near-interface N dangling bond back-bonded to two Si for Si3N4 on polar Al0.25Ga0.75N faces, 4.8 Å into the amorphous Si3N4 from interface 2, the N face, (000-1), of Al0.25Ga0.75N against Si3N4, total charge 0, reaction: N-H → bare N + H on a nearby anion by HISS + transition-state theory with a kT/h prefactor (remark: one path at one site in one model; not checked against measurements) => base-10 logarithm of the zero-point-corrected forward rate in s⁻¹ at 125 °C 11.0, base-10 logarithm of the zero-point-corrected forward rate in s⁻¹ at 400 °C 12.0, log10(k_rev/s⁻¹) with zero-point energy correction at 125 °C 8.5, log10(k_rev/s⁻¹) with zero-point energy correction at 400 °C 10.5
vacant O site near the interface of the HfO2/SiO2 stack on the (110) face of Si, 0.9 Å into the amorphous HfO2 from interface 2, the first interface of SiO2 with HfO2, total charge +1, reaction: H in the O vacancy → the vacancy + H on a nearby anion by HISS + transition-state theory with a kT/h prefactor (remark: one path at one site in one model; not checked against measurements) => base-10 logarithm of the zero-point-corrected forward rate in s⁻¹ at 125 °C -29.3, base-10 logarithm of the zero-point-corrected forward rate in s⁻¹ at 400 °C -11.8
normal Al–O bond near the Al2SiO5/GaN interface on the (0001) face, 1.1 Å into the amorphous Al2SiO5 from interface 2, the N face, (000-1), of GaN against Al2SiO5, total charge 0, reaction: Al-O + H2 → Al-H + H-O by r²SCAN+rVV10 + transition-state theory with a kT/h prefactor (remark: one path at one site in one model; the bonds that change differ from those named; not checked against measurements) => base-10 logarithm of the zero-point-corrected forward rate in s⁻¹ at 125 °C -3.6, base-10 logarithm of the zero-point-corrected forward rate in s⁻¹ at 400 °C 3.4
O vacancy near the interface of SiO2 on the ±c polar faces of 4H-SiC, 3.5 Å into the amorphous SiO2 from interface 1, the Si face, (0001), of 4H-SiC against SiO2, total charge 0, reaction: Si-Si + NH3 → Si-NH2 + H-Si by RPBE + transition-state theory with a kT/h prefactor (remark: one path at one site in one model; the bonds that change differ from those named; more than one step, with one saddle converged; not checked against measurements) => base-10 logarithm of the zero-point-corrected forward rate in s⁻¹ at 125 °C -35.3, base-10 logarithm of the zero-point-corrected forward rate in s⁻¹ at 400 °C -15.4, log10(k_rev/s⁻¹) with zero-point energy correction at 125 °C -35.4, log10(k_rev/s⁻¹) with zero-point energy correction at 400 °C -15.5